## C29H28O4 [I-4]
r²SCAN+rVV10 results
distance to the next valence band: 0.02 eV